First-principles data

| Compound | System | Functional | Remark | ΔG‡(25 °C, largest rise from reactants or any earlier minimum) [kJ mol⁻¹] | Base-10 logarithm of the per-bond Eyring rate (s⁻¹) in neat water at 25 °C |
|---|---|---|---|---|---|
| aqueous cleavage of the Si-N bond of Si(OPO(OH)2)(OH)2-NHSiH3 (a cluster model of nitride in phosphoric acid) by water | +3 explicit H2O, pure H2O, associative | ωB97M-V/C-PCM//B3LYP-D4 | this method missed its lab check; ωB97M-V's Si-N barriers are far below those from measured etch rates | 34.7 | 6.7 |